{"compound": "LiSrCrN3", "space_group": "P21", "method": "DFT-r2SCAN", "theoretical density [g/cm³]": 3.95, "ΔE vs. competing phases [meV/atom]": 67, "atomisation energy per atom [eV/atom]": 4.36}
{"compound": "cesium cadmium palladium fluoride Cs₂CdPdF₆", "space_group": "Fm-3m", "method": "r2SCAN+rVV10", "formation enthalpy [eV/atom]": -2.5}
{"compound": "Li₂CN₂", "space_group": "I4/mmm", "method": "DFT-PBE", "bulk modulus K [GPa]": 49}
{"compound": "B2 CdHo", "method": "DFT-r2SCAN", "remark": "4f moments left out", "total magnetic moment per atom [Bohr magnetons per atom]": 0.0}